Computed values

| compound | system | method | remark | result |
|---|---|---|---|---|
| (2×1)-reconstructed silicon (100) surface with one fluorine atom bonded to each dimer atom | recoil ejection of SiF from the surface, kick 25° from the outward normal at a random open azimuth to the group SiF as a whole, which has 3 Si-Si bonds to the surface and whose Si lies 1.51 Å below the highest atom, 1.18 nm² cell at 0 K | r2SCAN | this method missed its lab check on differences between elements' cohesive energies | unrelaxed binding energy of SiF (cost of removal as a neutral unit, all atoms fixed) 6.23 eV |
| Si0.5Ge0.5(100)-(2×1), with one H on each dimer atom | recoil ejection of GeH from the surface, kick along the outward normal to the group GeH as a whole, which has 2 Ge-Ge and 1 Ge-Si bonds to the surface and whose Ge lies 1.45 Å below the highest atom, 1.22 nm² cell at 0 K | HSE06 on r2SCAN geometries | not checked against measurements | unrelaxed binding energy of GeH (cost of removal as a neutral unit, all atoms fixed) 6.12 eV |
| chlorinated monoclinic HfO2(-111), with 2.3 terminal Cl and 6.9 bridging Cl per nm² | recoil ejection of Cl from the surface, outward normal impulse on the chlorine atom, bound to the surface via 2 hafnium neighbors and recessed 0.69 Å from the highest atom, 1.31 nm² simulation cell at 0 K | r2SCAN | not checked against measurements | frozen-geometry removal energy E$_{rem}$ of neutral Cl 5.35 eV |
| initially bare TiN(100), then modified (N replaced by 3 F: 1.4 per nm²) | recoil ejection of F from the surface, 0.71 nm² slab at 0 K, outermost F launched along the outward normal, 1 bond to substrate Ti | PBEsol on r2SCAN geometries | not checked against measurements | frozen-geometry removal energy E$_{rem}$ of neutral F 6.25 eV |
| α-quartz SiO2(0001) with 9.7 F per nm² | recoil ejection of SiF2 from the surface, COM kick to SiF$_{2}$ along the outward normal, 2 Si-O bonds to slab, group's Si at depth 1.29 Å from topmost atom, A$_{cell}$ = 1.44 nm², T = 0 K | r2SCAN+rVV10 on r2SCAN geometries | not checked against measurements | unrelaxed binding energy of SiF$_{2}$ (cost of removal as a neutral unit, all atoms fixed) 10.78 eV |
| Ru(0001), with a full layer of H in fcc hollows | recoil ejection of H from the surface, H knocked outward at 0° to the surface normal, no atom higher, 3 H-Ru bonds to the substrate, 1.01 nm² supercell at 0 K | RPBE on r2SCAN geometries | the same calculation in r2SCAN missed its lab check on differences between elements' cohesive energies | frozen-geometry removal energy E$_{rem}$ of neutral H 2.62 eV |
| hydroxylated α-Al2O3(1-102), with 4.1 terminal OH and 4.1 bridging OH per nm² | recoil ejection of OH from the surface, whole OH group kicked along the outward surface normal, 1 O–Al bond to the surface, group's O atom 0.75 Å below the topmost atom, 1.22 nm² cell, 0 K | RPBE on r2SCAN geometries | not checked against measurements | unrelaxed binding energy of OH (cost of removal as a neutral unit, all atoms fixed) 5.74 eV |
| restructured amorphous Si$_{3}$N$_{4}$ with fluorine and NH | recoil ejection of N from the surface, outward normal impulse on the nitrogen atom, bound to the surface via 3 silicon neighbors and recessed 1.35 Å from the highest atom, 1.16 nm² simulation cell at 0 K | r2SCAN+rVV10 on r2SCAN geometries | not checked against measurements; a learned potential made the glass | frozen-geometry removal energy E$_{rem}$ of neutral N 9.64 eV |
| bare NbN(100) | recoil ejection of N from the surface, kick along the outward normal to the N atom, which has 5 N-Nb bonds to the surface and is outermost, 0.78 nm² cell at 0 K | PBEsol on r2SCAN geometries | not checked against measurements | frozen-geometry removal energy E$_{rem}$ of neutral N 7.95 eV |
| initially bare W(110), then modified (added F: 4.7 per nm²) | recoil ejection of F from the surface, kick along the outward normal to the F atom, which has 2 F-W bonds to the surface and is outermost, 0.85 nm² cell at 0 K | RPBE on r2SCAN geometries | the same calculation in r2SCAN missed its lab check on differences between elements' cohesive energies | frozen-geometry removal energy E$_{rem}$ of neutral F 4.95 eV |
| AlN(10-10), with one F on each top Al and one H on each top N | recoil ejection of NH from the surface, COM kick to NH along the outward normal, 3 N-Al bonds to slab, group's N at depth 1.60 Å from topmost atom, A$_{cell}$ = 0.93 nm², T = 0 K | HSE06 on r2SCAN geometries | not checked against measurements | unrelaxed binding energy of NH (cost of removal as a neutral unit, all atoms fixed) 7.89 eV |
| Ge(100)-(2×1), with one SH and one H on each dimer, and every SH on the same side of the row | recoil ejection of Ge(SH) from the surface, kick along the outward normal to the group Ge(SH) as a whole, which has 3 Ge-Ge bonds to the surface and whose Ge lies 2.38 Å below the highest atom, 1.28 nm² cell at 0 K | r2SCAN | this method missed its lab check on differences between elements' cohesive energies | unrelaxed binding energy of Ge(SH) (cost of removal as a neutral unit, all atoms fixed) 5.00 eV |